We ran HSE06+D3(BJ) on CuC4N2H4Cl2 (C2/m, no. 12) (under an applied pressure of 3 GPa) and found that its frequency of the lowest Γ-point optical mode (negative values denote imaginary frequencies) is 113.6 cm^-1.